compound; case; functional; remark; stable charge state at the VBM of InP [e]; lowest-energy charge state with the Fermi level at the InP CBM [e]
In on P's site near the interface of Al2O3 on In-terminated InP(001); 4.7 Å into the InP from interface 2, the lower cation-terminated (001) face of InP against Al2O3, at a site bonded to 4 In; TASK; "one site in one model; shallow levels aren't counted; includes a wider rearrangement of the stack"; 3; -2